DFT results

Calculations on MgZr2Zn in P4/mmm with PBEsol yield an electronic DOS in a window of about ±0.2 eV centered on the Fermi energy of 0.904 states/eV per atom, a Voigt–Reuss–Hill shear modulus of 31.86 GPa, an aggregate Young's modulus Y (VRH) of 85.24 GPa, a c11 of 134.6 GPa, a c12 of 49.48 GPa and a c13 of 77.39 GPa.